Simulation summary

r²SCAN+rVV10 gives LiGa(111) (Fd-3m) covered by Ti2AlN(0001) (P63/mmc) an ideal work of separation (W_sep) of 2.42 J m⁻², a minimum interfacial distance of 2.53 angstrom and a junction contact potential of 1.78 eV.

r²SCAN+rVV10 gives Sb2Te3(0001) (R-3m) covered by YVO4(100) (I41/amd) an ideal work of separation (W_sep) of 0.30 J m⁻², a minimum interfacial distance of 3.11 angstrom and a potential step due to the interface dipole of 0.11 eV.

r²SCAN+rVV10 predicts that Ca(001) on VC(001) (rock salt structure) has a separation work of 1.83 J m⁻², a work of adhesion Wad (at most 2γ_metal) of 1.10 J m⁻², a contact angle θ of 0 deg and an interfacial distance of 2.30 angstrom.

r²SCAN+rVV10 predicts that a film of Li(110) on N-ended ε-Fe2N-type Ta2N(11−21) has a separation work of 2.04 J m⁻², a work of adhesion Wad (at most 2γ_metal) of 1.10 J m⁻², a contact angle θ of 0 deg and an interfacial distance of 1.25 angstrom.

r²SCAN+rVV10 gives Er2O2Se(01-11) (P-3m1) covered by Cd2GeAs4(001) (Pnma) an ideal work of separation (W_sep) of 0.53 J m⁻², a minimum interfacial distance of 2.90 angstrom and a potential step due to the interface dipole of 0.44 eV.

r²SCAN+rVV10 predicts that PtCoO2(0001) (R-3m) covered by Ba3SnO(111) (Pm-3m) has an ideal work of separation (W_sep) of 4.11 J m⁻², a minimum interfacial distance of 2.24 angstrom and a junction contact potential of -5.33 eV.

r²SCAN+rVV10 predicts that CdS(110) (F-43m) covered by NiGe(001) (Pnma) (remark: this method failed a lab check: work of separation) has an ideal work of separation (W_sep) of 0.96 J m⁻².

r²SCAN+rVV10 predicts that TeO3(10-11) (R-3c) covered by Pd5B2(201) (C2/c) (remark: this method failed a lab check: work of separation) has an ideal work of separation (W_sep) of 3.63 J m⁻².